Computed values

r2SCAN meta-GGA predicts that trigonal TaW2N3 (space group No. 164) has a DOS within ~0.2 eV of EF of 0.466 states/eV per atom.
DFT-LDA gives tetragonal Ru3Co2Ni (space group No. 123) a DOS within ~0.2 eV of EF of 1.656 states/eV per atom, a spin polarization near the Fermi level of -36.37 % and a largest single-site spin moment (m_max) of 1.235 μ_B.